r2SCAN on r2SCAN+rVV10 geometries gives a C atom (in C5HF6O2; bonded to O and 2 C; one of 2 alike) of reacted hexafluoroacetylacetone (enol) (split into C5HF6O2 (on Sn) and H (on O)) on clean rutile SnO2(110) surface (coverage 0.78 per nm²) (remark: other products may be lower) an initial-state Bader charge of C (no core hole) of 0.77 e and a peak-to-peak variation of the initial-state carbon 1s shift among like atoms of 0.06 eV. r2SCAN on r2SCAN+rVV10 geometries gives a C atom (in C4H12NSi; bonded to 2 H, N and C; one of 2 alike) of the adsorbed product of the step Ge-H* + SiH2(NEt2)2 → Ge-SiH2(NEt2)* + HNEt2 on H-terminated Ge(100)-(2×1) (one H per dimer atom) (coverage 0.78 per nm²) (remark: the product may have lower forms) an initial-state Bader charge of C (no core hole) of 0.44 e, a Bader charge on C in the core-hole state, including the charge of the hole of -0.72 e and a screening electrons gained by the adsorbate with the core hole (Bader count, which overstates charge transfer) of 0.27. r2SCAN on r2SCAN+rVV10 geometries gives a C atom (in C2H5Zn; bonded to 2 H, C and Zn) of the adsorbed product of the step O-H* + ZnEt2 → O-ZnEt* + C2H6 on chlorinated α-Al2O3(0001), with 5.1 terminal Cl and 5.1 bridging OH per nm² (coverage 0.73 per nm²) (remark: the product may have lower forms) an initial-state Bader charge of C (no core hole) of -0.26 e, a Bader charge on C in the core-hole state, including the charge of the hole of -1.15 e and a screening electrons gained by the adsorbate with the core hole (Bader count, which overstates charge transfer) of 0.20. r2SCAN on r2SCAN+rVV10 geometries predicts that a C atom (bonded to 3 H and C; one of 6 alike) of intact adsorbed SiH2(NHtBu)2 on HfO2(-111) (monoclinic, fluorinated, F coverage 18.3 nm⁻²) (coverage 0.76 per nm²) (remark: the surface is metastable, as it has a lower form; a bond of the surface opens) has an initial-state Bader charge of C (no core hole) of -0.02 e, a Bader charge on C in the core-hole state, including the charge of the hole of -1.11 e, a screening electrons gained by the adsorbate with the core hole (Bader count, which overstates charge transfer) of 0.07 and a peak-to-peak variation of the initial-state carbon 1s shift among like atoms of 0.27 eV. r2SCAN on r2SCAN+rVV10 geometries gives a C atom (bonded to 3 H and N; one of 6 alike) of intact adsorbed ZrCp(NMe2)3 on clean W(110) surface (coverage 0.88 per nm²) (remark: partly dissociated, with a bond stretched by over 18%) an initial-state Bader charge of C (no core hole) of 0.27 e, a Bader charge on C in the core-hole state, including the charge of the hole of -0.81 e, a screening electrons gained by the adsorbate with the core hole (Bader count, which overstates charge transfer) of 0.63 and a peak-to-peak variation of the initial-state carbon 1s shift among like atoms of 0.46 eV. r2SCAN on r2SCAN+rVV10 geometries gives a C atom (in C7H12NZr; bonded to H, 2 C and Zr; one of 5 alike) of the adsorbed product of the step O-Zr(C5H5)(NMe2)2* → O-ZrH(C5H5)(NMe2)* + MeN=CH2 (earlier: ZrCp(NMe2)3 binds at O-H and loses NMe2 as HNMe2) on hydroxylated monoclinic ZrO2(-111) surface (4.5 bridging OH/nm²) (coverage 0.75 per nm²) (remark: the product may have lower forms) an initial-state Bader charge of C (no core hole) of -0.21 e, a Bader charge on C in the core-hole state, including the charge of the hole of -1.28 e, a screening electrons gained by the adsorbate with the core hole (Bader count, which overstates charge transfer) of 0.21 and a peak-to-peak variation of the initial-state carbon 1s shift among like atoms of 0.15 eV. r2SCAN on r2SCAN+rVV10 geometries gives a C atom (bonded to 3 H and C; one of 2 alike) of intact adsorbed iPrOH on bare Cu(100) (coverage 0.99 per nm²) an initial-state Bader charge of C (no core hole) of 0.04 e.